DFT results

Ti₃W₄ in No. 166 by PET-OMAD-S (machine-learned potential) => frequency of the lowest Γ-point optical mode (negative values denote imaginary frequencies) 108.5 cm^-1
K₂ScTlI₆ in No. 146, neutral thallium-on-iodine antisite (site 1 of 2), calculated in a cell of 30 atoms by LDA => net spin magnetic moment per cell 0.090 μ_B, highest spin magnetic moment among all atomic sites 0.188 μ_B
SrRhGa(101) surface in No. 129, 7.5-Å-thick slab by PBEsol => mean density of states in a window of roughly ±0.2 eV centred on EF 0.725 states/eV per atom
La₃CrAlS₇ in No. 173 by LC-ωPBE => theoretical electronic gap between occupied and empty levels 4.050 eV, highest spin magnetic moment among all atomic sites 3.687 μ_B